First-principles data

* Sn$_{2}$Si$_{3}$C$_{2}$Ge$_{3}$ in #119, (100) surface, d$_{slab}$ = 5.6 Å: DFT-PBEsol (remark: doubtful: the cells may differ in a second way, such as a distortion that only some of them made, so their differences needn't come from the stated change) WF 4.78 eV